{"compound": "Y4In2O", "space_group": "P21/m", "system": "+1% biaxial strain in the (001) plane", "method": "vdW-DF2", "electronic DOS in a window of about ±0.4 eV centered on the Fermi energy [states/eV per atom]": 0.711}
{"compound": "SnSiO4", "space_group": "P4122", "method": "MACE-MPA-0 (machine-learned potential)", "formation energy [eV atom⁻¹]": -2.11}